First-principles data

gaseous Al(acac)2, name: bis(acetylacetonato)aluminium by ωB97X-D3(BJ) -> shortest Al-O distance (center to ligand) 1.719 Å, longest Al-O distance (center to ligand) 1.803 Å, smallest O-Al-O angle 96 degrees, largest O-Al-O angle 113 degrees
gaseous Al(OH)2⁻, singlet, anion of: dihydroxoaluminium by ωB97X-D3(BJ) -> shortest Al-O distance (center to ligand) 1.784 Å, longest Al-O distance (center to ligand) 1.802 Å, O-Al-O angle 99 degrees